Simulation summary

compound	symmetry	method	bulk modulus by the RPA [GPa]	lab value
Sc7Rh2Se2	Imm2	the RPA on the bulk modulus (on r²SCAN's orbitals)	91.2	-
CuZn2GaTe4	I-42m	the RPA on the bulk modulus (on r²SCAN's orbitals)	52.4	-
rock-salt titanium(IV) carbide	#225	the RPA on the bulk modulus (on r²SCAN's orbitals)	260	bulk modulus 242 GPa (NaCl structure, from elastic constants)
In2AlSb3	I-4m2	the RPA on the bulk modulus (on r²SCAN's orbitals)	51.1	-
rhombohedral In3S	#166	the RPA on the bulk modulus (on r²SCAN's orbitals)	40.6	-
tetragonal Ni2ScSi3	#139	the RPA on the bulk modulus (on r²SCAN's orbitals)	143.8	-
orthorhombic Sn6NiY2	#38	the RPA on the bulk modulus (on r²SCAN's orbitals)	74.1	-
tetragonal ZnLaSbO	#129	the RPA on the bulk modulus (on r²SCAN's orbitals)	69.6	-
Zn2SiSe4	I-4	the RPA on the bulk modulus (on r²SCAN's orbitals)	46.4	-
tetragonal AlInCdS4	#82	the RPA on the bulk modulus (on r²SCAN's orbitals)	39.5	-
cubic zinc selenate (ZnSeO4)	#216	the RPA on the bulk modulus (on r²SCAN's orbitals)	68.2	-
cubic ordered Hf0.75Zr0.25N	#221	the RPA on the bulk modulus (on r²SCAN's orbitals)	283	-